DFT results

1. Rh3W (P63/mmc, no. 194), monocrystalline with (11-20) top facet, current flow in the plane of that facet and normal to [0001], zero surface specularity: r2SCAN + a Boltzmann size-effect model (remark: not checked against measurements; its bulk resistivity comes from a calculation that missed its lab check) resistivity of a 5 nm wide square wire at 295 K 44.1 μΩ·cm, resistivity of a 10 nm wide square wire at 295 K 34.0 μΩ·cm, resistivity of a 20 nm wide square wire at 295 K 28.5 μΩ·cm
2. CaCu5-type Cu5Y, (0001) surface orientation, [11-20] transport direction, no grain boundaries, purely diffuse surface scattering: r2SCAN + a Boltzmann size-effect model (remark: not checked against measurements; its bulk resistivity comes from a calculation that missed its lab check) resistivity of a 5 nm wide square wire at 295 K 30.8 μΩ·cm, resistivity of a 10 nm wide square wire at 295 K 22.2 μΩ·cm, resistivity of a 20 nm wide square wire at 295 K 17.2 μΩ·cm
3. CPbTi2 MAX phase, (0001) surface orientation, [11-20] transport direction, no grain boundaries, purely diffuse surface scattering: r2SCAN + a Boltzmann size-effect model (remark: not checked against measurements; its bulk resistivity comes from a calculation that missed its lab check) resistivity of a 5 nm wide square wire at 295 K 29.5 μΩ·cm, resistivity of a 10 nm wide square wire at 295 K 21.9 μΩ·cm, resistivity of a 20 nm wide square wire at 295 K 18.1 μΩ·cm
4. Au2Ga2In (P63/mmc, no. 194), (10-10) surface orientation, [-12-10] transport direction, no grain boundaries, purely diffuse surface scattering: r2SCAN + a Boltzmann size-effect model (remark: not checked against measurements; its bulk resistivity comes from a calculation that missed its lab check) resistivity of a 5 nm wide square wire at 295 K 28.7 μΩ·cm, resistivity of a 10 nm wide square wire at 295 K 19.0 μΩ·cm, resistivity of a 20 nm wide square wire at 295 K 14.1 μΩ·cm
5. 6R-calcium disilicide (R-3m, no. 166), orientation-averaged, single crystal, diffuse surface scattering (p = 0): r2SCAN + a Boltzmann size-effect model (remark: not checked against measurements; its bulk resistivity comes from a calculation that missed its lab check) resistivity of a 5 nm wide square wire at 295 K 136 μΩ·cm, resistivity of a 10 nm wide square wire at 295 K 81.7 μΩ·cm, resistivity of a 20 nm wide square wire at 295 K 54.0 μΩ·cm, resistivity of a 50 nm wide square wire at 295 K 37.3 μΩ·cm
6. ZrSi2 (Cmcm), (010) top surface, current in that plane and perpendicular to [001], single crystal with fully diffuse surfaces: r2SCAN + a Boltzmann size-effect model (remark: not checked against measurements; its bulk resistivity comes from a calculation that missed its lab check) resistivity of a 5 nm wide square wire at 295 K 57.3 μΩ·cm, resistivity of a 10 nm wide square wire at 295 K 35.9 μΩ·cm, resistivity of a 20 nm wide square wire at 295 K 24.8 μΩ·cm
7. B2 ScRu (Pm-3m), (111) top surface, current in that plane and perpendicular to [10-1], single crystal with fully diffuse surfaces: r2SCAN + a Boltzmann size-effect model (remark: not checked against measurements; its bulk resistivity comes from a calculation that missed its lab check) resistivity of a 5 nm wide square wire at 295 K 22.2 μΩ·cm, resistivity of a 10 nm wide square wire at 295 K 14.3 μΩ·cm, resistivity of a 20 nm wide square wire at 295 K 10.3 μΩ·cm
8. NbRh (Pmma, no. 51), monocrystalline with (011) top facet, current flow in the plane of that facet and normal to [01-1], zero surface specularity: PBEsol + a Boltzmann size-effect model (remark: not checked against measurements; its bulk resistivity comes from a calculation that missed its lab check; the lattice has imaginary phonons at 295 K in one or more functionals) resistivity of a 5 nm wide square wire at 295 K 72.1 μΩ·cm, resistivity of a 10 nm wide square wire at 295 K 60.4 μΩ·cm, resistivity of a 20 nm wide square wire at 295 K 54.6 μΩ·cm
9. NiAs-type NiBi (P63/mmc), averaged over orientations, single crystal with fully diffuse surfaces: r2SCAN + a Boltzmann size-effect model (remark: not checked against measurements; its bulk resistivity comes from a calculation that missed its lab check) resistivity of a 5 nm wide square wire at 295 K 28.9 μΩ·cm, resistivity of a 10 nm wide square wire at 295 K 19.5 μΩ·cm, resistivity of a 20 nm wide square wire at 295 K 14.7 μΩ·cm, resistivity of a 50 nm wide square wire at 295 K 11.9 μΩ·cm
10. B4Ti3 (Immm, no. 71), orientation-averaged, single crystal, diffuse surface scattering (p = 0): PBEsol + a Boltzmann size-effect model (remark: not checked against measurements; its bulk resistivity comes from a calculation that missed its lab check) resistivity of a 5 nm wide square wire at 295 K 47.6 μΩ·cm, resistivity of a 10 nm wide square wire at 295 K 30.8 μΩ·cm, resistivity of a 20 nm wide square wire at 295 K 22.2 μΩ·cm, resistivity of a 50 nm wide square wire at 295 K 17.2 μΩ·cm
11. Ta2AlC MAX phase (P63/mmc), (10-10) top surface, current in that plane and perpendicular to [-12-10], single crystal with fully diffuse surfaces: r2SCAN + a Boltzmann size-effect model (remark: not checked against measurements; its bulk resistivity comes from a calculation that missed its lab check) resistivity of a 5 nm wide square wire at 295 K 154 μΩ·cm, resistivity of a 10 nm wide square wire at 295 K 104 μΩ·cm, resistivity of a 20 nm wide square wire at 295 K 77.4 μΩ·cm
12. MoP (P-6m2), averaged over orientations, single crystal with fully diffuse surfaces: r2SCAN with spin–orbit coupling + a Boltzmann size-effect model (remark: not checked against measurements; its bulk resistivity comes from a calculation that missed its lab check) resistivity of a 5 nm wide square wire at 295 K 34.2 μΩ·cm, resistivity of a 10 nm wide square wire at 295 K 22.5 μΩ·cm, resistivity of a 20 nm wide square wire at 295 K 16.7 μΩ·cm, resistivity of a 50 nm wide square wire at 295 K 13.3 μΩ·cm
13. A15 Mo3Sn, monocrystalline with (001) top facet, current flow in the plane of that facet and normal to [100], zero surface specularity: r2SCAN + a Boltzmann size-effect model (remark: not checked against measurements; its bulk resistivity comes from a calculation that missed its lab check) resistivity of a 5 nm wide square wire at 295 K 37.5 μΩ·cm, resistivity of a 10 nm wide square wire at 295 K 27.2 μΩ·cm, resistivity of a 20 nm wide square wire at 295 K 22.1 μΩ·cm
14. Heusler MgNi2Sn, monocrystalline with (110) top facet, current flow in the plane of that facet and normal to [1-10], zero surface specularity: r2SCAN + a Boltzmann size-effect model (remark: not checked against measurements; its bulk resistivity comes from a calculation that missed its lab check) resistivity of a 5 nm wide square wire at 295 K 27.7 μΩ·cm, resistivity of a 10 nm wide square wire at 295 K 18.8 μΩ·cm, resistivity of a 20 nm wide square wire at 295 K 13.8 μΩ·cm
15. L12 NbRh3, (110) surface orientation, [001] transport direction, no grain boundaries, purely diffuse surface scattering: r2SCAN + a Boltzmann size-effect model (remark: not checked against measurements; its bulk resistivity comes from a calculation that missed its lab check) resistivity of a 5 nm wide square wire at 295 K 26.7 μΩ·cm, resistivity of a 10 nm wide square wire at 295 K 17.6 μΩ·cm, resistivity of a 20 nm wide square wire at 295 K 12.9 μΩ·cm
16. Ni4SiY (Cmmm, no. 65), (111) top surface, current along [1-10], single crystal, fully diffuse surfaces, setting with a < b: r2SCAN + a Boltzmann size-effect model (remark: not checked against measurements; its bulk resistivity comes from a calculation that missed its lab check) resistivity of a 5 nm wide square wire at 295 K 31.1 μΩ·cm, resistivity of a 10 nm wide square wire at 295 K 22.4 μΩ·cm, resistivity of a 20 nm wide square wire at 295 K 18.0 μΩ·cm
17. C40 VSi2 (P6222), averaged over orientations, single crystal with fully diffuse surfaces: r2SCAN + a Boltzmann size-effect model (remark: not checked against measurements; its bulk resistivity comes from a calculation that missed its lab check) resistivity of a 5 nm wide square wire at 295 K 94.9 μΩ·cm, resistivity of a 10 nm wide square wire at 295 K 75.8 μΩ·cm, resistivity of a 20 nm wide square wire at 295 K 66.4 μΩ·cm, resistivity of a 50 nm wide square wire at 295 K 60.9 μΩ·cm
18. Zr2Al (I4/mcm), (100) top surface, current in that plane and perpendicular to [001], single crystal with fully diffuse surfaces: r2SCAN + a Boltzmann size-effect model (remark: not checked against measurements; its bulk resistivity comes from a calculation that missed its lab check) resistivity of a 5 nm wide square wire at 295 K 78.7 μΩ·cm, resistivity of a 10 nm wide square wire at 295 K 64.8 μΩ·cm, resistivity of a 20 nm wide square wire at 295 K 58.2 μΩ·cm
19. Au2Nb (P6/mmm, no. 191), monocrystalline with (10-10) top facet, current flow in the plane of that facet and normal to [0001], zero surface specularity: PBEsol + a Boltzmann size-effect model (remark: not checked against measurements; its bulk resistivity comes from a calculation that missed its lab check; the phonons aren't converged; the lattice has imaginary phonons at 295 K in one or more functionals) resistivity of a 5 nm wide square wire at 295 K 74.1 μΩ·cm, resistivity of a 10 nm wide square wire at 295 K 49.7 μΩ·cm, resistivity of a 20 nm wide square wire at 295 K 36.8 μΩ·cm
20. filled Re3B-type NPV3, (101) surface orientation, [10-1] transport direction, no grain boundaries, purely diffuse surface scattering: r2SCAN + a Boltzmann size-effect model (remark: not checked against measurements; its bulk resistivity comes from a calculation that missed its lab check; the mean free path is too short for Boltzmann transport to be reliable) resistivity of a 5 nm wide square wire at 295 K 69.1 μΩ·cm, resistivity of a 10 nm wide square wire at 295 K 60.5 μΩ·cm, resistivity of a 20 nm wide square wire at 295 K 56.4 μΩ·cm
21. L10 CuAu (P4/mmm), (100) top surface, current in that plane and perpendicular to [010], single crystal with fully diffuse surfaces: RPBE + a Boltzmann size-effect model (remark: not checked against measurements; its bulk resistivity comes from a calculation that missed its lab check; the lattice has imaginary phonons at 295 K in one or more functionals) resistivity of a 5 nm wide square wire at 295 K 24.6 μΩ·cm, resistivity of a 10 nm wide square wire at 295 K 14.0 μΩ·cm, resistivity of a 20 nm wide square wire at 295 K 8.69 μΩ·cm
22. CrB-type tantalum monoboride, monocrystalline with (011) top facet, current flow in the plane of that facet and normal to [100], zero surface specularity: r2SCAN + a Boltzmann size-effect model (remark: not checked against measurements; its bulk resistivity comes from a calculation that missed its lab check) resistivity of a 5 nm wide square wire at 295 K 31.6 μΩ·cm, resistivity of a 10 nm wide square wire at 295 K 19.9 μΩ·cm, resistivity of a 20 nm wide square wire at 295 K 13.9 μΩ·cm
23. L21 AlCu2Ti, monocrystalline with (110) top facet, current flow in the plane of that facet and normal to [1-10], zero surface specularity: r2SCAN + a Boltzmann size-effect model (remark: not checked against measurements; its bulk resistivity comes from a calculation that missed its lab check) resistivity of a 5 nm wide square wire at 295 K 29.7 μΩ·cm, resistivity of a 10 nm wide square wire at 295 K 23.0 μΩ·cm, resistivity of a 20 nm wide square wire at 295 K 19.3 μΩ·cm
24. LaNi2Si (R-3m, no. 166), monocrystalline with (10-10) top facet, current flow in the plane of that facet and normal to [-12-10], zero surface specularity: r2SCAN + a Boltzmann size-effect model (remark: not checked against measurements; its bulk resistivity comes from a calculation that missed its lab check) resistivity of a 5 nm wide square wire at 295 K 90.2 μΩ·cm, resistivity of a 10 nm wide square wire at 295 K 70.0 μΩ·cm, resistivity of a 20 nm wide square wire at 295 K 58.3 μΩ·cm